| formula | space group | method | result |
|---|---|---|---|
| Al1 B4 Sc3 | P-6m2 | DFT-r2SCAN | formation energy -0.73 eV per atom |
| Mg6 Mn1 O8 | Fm-3m | Boltzmann equation in the hybrid HSE06 | share of the lattice thermal conductivity that is tunnelling between modes at 300 K by the Boltzmann equation in HSE06 4.20 %; mean width of the phonons, as a share of their frequency, in HSE06 at 300 K 1.0 % |
| Be1 Mg1 Se2 | I-42d | AMSET without the carriers' screening of phonons (r2SCAN's bands fitted to HSE06's, with spin-orbit coupling) | share of polar phonons in the pure crystal's scattering of electrons at 900 K 97 %; ratio of the best axis's peak power factor with electrons at 900 K by AMSET to the worst axis's at that doping 1.3; peak power factor with electrons at 900 K by AMSET along the best axis 12.2 μW/(cm K²); conductivity with 10¹⁹ electrons per cm³ at 900 K by AMSET 30 S/cm; mobility with 10¹⁹ electrons per cm³ at 900 K by AMSET 19 cm²/(V s) |
| Ge4 O10 Ti1 | P-1 | r2SCAN with the gap of HSE06, with independent particles | film's extinction coefficient k at 633 nm 0.00; film's refractive index n at 633 nm 2.06 |